formula; symmetry; theory; remark; result
ordered Sr0.5Ca0.5O2; C2, monoclinic; AM05; -; "hole mass (harmonic mean over directions) 1.477 m_e; shear modulus (Hill average) 40.83 GPa; Young's modulus (Hill average) 105.6 GPa; Poisson's ratio (Hill average) 0.293; longitudinal speed of sound in a polycrystal 6.034 km/s"
Au3PSe4; Pmn21; DFT-PBEsol; without LO-TO splitting; highest zone-center phonon 353 cm-1
Cd3Hg3SSe5; P3m1, trigonal; DFT-PBEsol; -; "elastic constant C44 12.11 GPa; Poisson's ratio (Hill average) 0.376; longitudinal speed of sound in a polycrystal 3.260 km/s; transverse speed of sound in a polycrystal 1.455 km/s; elastic Debye temperature 160.8 K"
MgBeSi2P4; I-4, tetragonal; GLLB-SC; -; electron effective mass 0.39 m_e